DFT results

rVV10 gives B₂GaP₃ in Imm2 a harmonic average of the effective mass of holes over crystal directions of 0.288 m0.
PBEsol predicts that Cd₂GeP₄Sn in I4̄ has a harmonic average of the effective mass of holes over crystal directions of 0.130 m0, a G_VRH of 33.20 GPa, a VRH Young's modulus of 85.85 GPa, an elastic tensor component C11 of 99.54 GPa and an elastic tensor component C12 of 53.59 GPa.
r²SCAN gives Mg₂SSe₄Zn₃ in Cm a harmonic average of the effective mass of holes over crystal directions of 0.444 m0.
r²SCAN predicts that AlMnSi in I4mm (remark: doubtful) has a harmonic average of the effective mass of holes over crystal directions of 1.097 m0.
LDA (VWN) predicts that AuCl₂HK₄ in P2/m (remark: doubtful) has a harmonic average of the effective mass of holes over crystal directions of 2.533 m0.
LDA gives KRbCdSnCl6 in R3 a harmonic average of the effective mass of holes over crystal directions of 0.806 m0 and a maximum phonon frequency at Γ (simulation cell) of 266.3 1/cm.
PBEsol gives Ag₃KRb₂Sb₂ in R3̄m a harmonic average of the effective mass of holes over crystal directions of 0.702 m0, a G_VRH of 7.77 GPa, a VRH Young's modulus of 20.65 GPa, an elastic tensor component C11 of 34.29 GPa, an elastic tensor component C12 of 12.06 GPa and an elastic tensor component C13 of 12.50 GPa.
r²SCAN gives Cl₆CsMgRh in P312 (remark: doubtful) a harmonic average of the effective mass of holes over crystal directions of 5.088 m0.
r²SCAN gives AgCuGa₂S₂Te₂ in C2 a harmonic average of the effective mass of holes over crystal directions of 0.250 m0.
r²SCAN gives Cd₂Pb₃SeTe₄ in R3̄m a harmonic average of the effective mass of holes over crystal directions of 0.593 m0.
PBEsol predicts that CdMgSeTe in R3m has a harmonic average of the effective mass of holes over crystal directions of 0.244 m0, a G_VRH of 13.89 GPa, a VRH Young's modulus of 37.57 GPa, an elastic tensor component C11 of 67.23 GPa and an elastic tensor component C12 of 34.26 GPa.
TASK predicts that Al5P3As2 in Imm2 has a harmonic average of the effective mass of holes over crystal directions of 0.385 m0.
r²SCAN gives F₆ReSr in R3̄ (remark: doubtful) a harmonic average of the effective mass of holes over crystal directions of 9.111 m0.
TASK gives Ge₄Se₄SnTe in R3m a harmonic average of the effective mass of holes over crystal directions of 0.504 m0.
r²SCAN gives As₂BeGe₂MgP₂ in C2 a harmonic average of the effective mass of holes over crystal directions of 0.259 m0, a G_VRH of 43.39 GPa, a VRH Young's modulus of 108.7 GPa, a maximum phonon frequency at Γ (simulation cell) of 498.2 1/cm, a mixing energy relative to MgBeGe₂P₄ and MgBeGe₂As₄ in the I4̄ structure of 4.776 meV atom⁻¹ and a Poisson's ratio (Voigt–Reuss–Hill average) of 0.252.
LDA gives F₆MnZr in R3̄ (remark: doubtful) a harmonic average of the effective mass of holes over crystal directions of 1.848 m0.
r²SCAN predicts that MgP₄Si₂Zn in I4̄ has a harmonic average of the effective mass of holes over crystal directions of 0.331 m0.
PBEsol predicts that K2WO4 in Fd-3m has a harmonic average of the effective mass of holes over crystal directions of 2.890 m0, a G_VRH of 21.28 GPa, a VRH Young's modulus of 54.84 GPa, an elastic tensor component C11 of 85.36 GPa and an elastic tensor component C12 of 22.13 GPa.
PBEsol predicts that Mg3Zn3S4Se2 in P3m1 has a harmonic average of the effective mass of holes over crystal directions of 0.407 m0, a G_VRH of 22.12 GPa, a VRH Young's modulus of 59.35 GPa, an elastic tensor component C11 of 95.08 GPa and an elastic tensor component C12 of 49.92 GPa.
r²SCAN gives CaO₆SrZr₂ in Imm2 (remark: doubtful) a harmonic average of the effective mass of holes over crystal directions of 2.200 m0.
PBEsol predicts that Al₂BiLaO₆ in Imm2 (remark: doubtful: this method may have relaxed the cell to another structure than the given one) has a harmonic average of the effective mass of holes over crystal directions of 2.153 m0.
PBEsol gives PbSb2O6-type CaSb2O6 in P-31m (-4.5% biaxial strain in the (0001) plane) (remark: doubtful) a harmonic average of the effective mass of holes over crystal directions of 2.212 m0.
r2SCAN+D3(BJ)-ATM predicts that BaCu₂Se₂SiTe₂ in C2 has a harmonic average of the effective mass of holes over crystal directions of 1.525 m0.
PBEsol predicts that Na2BaSiTe4 in I-42m has a harmonic average of the effective mass of holes over crystal directions of 0.684 m0.
TASK predicts that KLiO₂Pd in C2/m (remark: doubtful) has a harmonic average of the effective mass of holes over crystal directions of 2.611 m0.
TASK gives Zn4CdS5 in I-4m2 a harmonic average of the effective mass of holes over crystal directions of 0.489 m0.
N12 predicts that GaO₄V in Cmcm has a harmonic average of the effective mass of holes over crystal directions of 1.901 m0.
PBEsol gives Cu₂LaO₄Y in P3̄m1 (SL with (m, n) = (1, 1)) (remark: doubtful) a harmonic average of the effective mass of holes over crystal directions of 2.366 m0.
HSEsol+SOC predicts that Ga2SnS in I-42d has a harmonic average of the effective mass of holes over crystal directions of 0.675 m0.
r²SCAN predicts that Al₂In₂PSb₃ in P4̄m2 has a harmonic average of the effective mass of holes over crystal directions of 0.154 m0.
r²SCAN predicts that Al₅As₃Se₃ in Pmm2 has a harmonic average of the effective mass of holes over crystal directions of 0.982 m0.
r2SCAN+D3(BJ) gives BiSb3Te6 in Pm a harmonic average of the effective mass of holes over crystal directions of 0.108 m0, a G_VRH of 19.30 GPa, a VRH Young's modulus of 47.53 GPa and a Poisson's ratio (Voigt–Reuss–Hill average) of 0.231. As measured, Bi0.5Sb1.5Te3 (alloy, R-3m) has a shear modulus of 21.1 GPa (initial sample before powdering, 4 mass% excess Te, ultrasonic), a Young's modulus of 48 GPa (polycrystal, spark plasma sintered, grain size about 0.5 um, pulse-echo) and a Poisson's ratio of 0.292 (initial sample before powdering, 4 mass% excess Te, ultrasonic).